First-principles data

Q: What does r²SCAN give for GaMg2N4P [Pmn2_1]?
A: The lattice thermal conductivity along the most conductive direction at room temperature (BTE, r2SCAN) is 50.37 W m-1 K-1.

Task: estimate the r2SCAN+rVV10 result for CuGa2AsSe2 [I-4m2].
Answer: lattice thermal conductivity along the most conductive direction at room temperature (BTE, r2SCAN) 11.76 W m-1 K-1

Q: What does r²SCAN give for wurtzite-stannite CdCu2Se4Si?
A: The lattice thermal conductivity along the most conductive direction at room temperature (BTE, r2SCAN) is 3.25 W m-1 K-1.

Q: What does r2SCAN+rVV10 give for Bi3BrSe4 [C2/m]?
A: The lattice thermal conductivity along the most conductive direction at room temperature (BTE, r2SCAN) is 1.41 W m-1 K-1.